Calculated properties

1. SnSi3 (space group P2/m), (100) facet, slab thickness 5.7 Å, H-passivated: HSE06@PBE electron affinity (EA) 3.23 eV
2. Zn2SiO4 (space group Pbam), (010) facet, 14.1 Å slab: DFT-PBEsol electron affinity (EA) 3.74 eV
3. 4H-SnS2, 2D sheet, number of layers: 1: PBE+D3(BJ) electron affinity (EA) 5.17 eV [lab value: SnS2 (P-3m1): electron affinity = 4.24 eV]
4. TiO2-II (space group Pbcn), (100) facet, 9.1 Å slab: DFT-PBEsol electron affinity (EA) 5.35 eV [lab value: TiO2 (phase not stated): electron affinity = 3.9 eV]
5. cristobalite-type GeO2 (space group P4_12_12), (001) facet, 9.0 Å slab: PBEsol+D3(BJ) electron affinity (EA) 6.05 eV
6. HgSO4 (space group Pmn2_1), 2D sheet, number of layers: 1: HSE06@PBE electron affinity (EA) 4.54 eV
7. Bi2Te3 (space group R-3m), 2D sheet, 2 layers thick: DFT-PBE electron affinity (EA) 4.29 eV [lab value: Bi2Te3 (R-3m): electron affinity = 5.2 eV]
8. zinc blende CdTe (space group F-43m), (110) facet, 7.0 Å slab: revPBE electron affinity (EA) 3.56 eV [lab value: CdTe (zinc blende, F-43m): electron affinity = 4.3 eV]
9. Sn3S2Se4 (space group Cm), sheet, 2 layers: PBE+D3(BJ) (remark: doubtful) electron affinity (EA) 5.14 eV
10. Al5PAs3Sb (space group R3m), (11-20) facet, 4.0 Å slab: DFT (LDA) electron affinity (EA) 3.99 eV
11. MgCdS2 (space group R-3m), (11-20) facet, 7.6 Å slab: DFT (r2SCAN) electron affinity (EA) 4.08 eV
12. Si2CGe (space group P3m1), (11-20) facet, 6.9 Å slab: DFT (r2SCAN) electron affinity (EA) 4.35 eV